Computed values

Crystal & Symmetry & Case & Functional & Remark & Result \\
\hline
reaction TiCpCl2* → TiCl2* + (Cp)* on Al-terminated Al3Ti(110) & - & - & RPBE//rev-vdW-DF2 & this method puts whole depositions too far uphill & reaction energy at infinite separation of the adsorbed species 0.69 eV \\
α-Al2O3 & R-3c & Ga substitutional on Al (GaAl), charge -1, spin 1/2, about C3 symmetry, nucleus: O with 4 Al at 1.82 to 2.03 Å, 4.2 Å from the atom with the most spin, mean of 3 alike & DD-PBE0 on HSE06 geometries & this charge is never the stable one & Fermi contact hyperfine coupling a_iso of ¹⁷O -9.02 MHz; oxygen-17 anisotropic hyperfine constant b, defined by A∥ = a + 2b -0.65 MHz; atomic spin population (Voronoi partitioning) 0.005 electrons \\
a-InGaZnO4 (low density, 4.75 g/cc) & - & In atom (neighbours O at 2.11, 2.11, 2.12 and 2.13 Å; H at 1.89 Å; nearest metal Zn at 3.09 Å; 1.89 Å from the defect) at an O vacancy holding one H (charge 0; as H on metal; the missing O was bonded to 2 In and 1 Ga; nearest metals Ga at 1.7 Å, In at 1.9 Å, Ga at 3.3 Å, In at 3.4 Å and Zn at 3.7 Å) & LAK on r2SCAN geometries & not checked against measurements; a learned potential made the glass; the isotropic part lacks core polarization; this form is never the stable one in HSE06 & ¹¹⁵In hyperfine tensor average (Axx + Ayy + Azz)/3 96.0 MHz; ¹¹⁵In hyperfine coupling tensor principal component (smallest in magnitude) 92.0 MHz; principal ¹¹⁵In hyperfine coupling constant of intermediate magnitude 92.0 MHz; ¹¹⁵In hyperfine interaction along the principal axis of strongest coupling 105 MHz \\
anatase polymorph of TiO2 with 1 O-site vacancy and substitution of 1 Ti by Mg per 8 formula units & - & stress-free Cm structure, most stable atomic arrangement found & r2SCAN+rVV10 & not checked against measurements; the anatase cell is probably only metastable & effective coordination number (ECN) of magnesium 4.8; Δr_max(Mg) from the ideal site 0.36 Å; Δr_max(O) from the ideal site 1.04 Å \\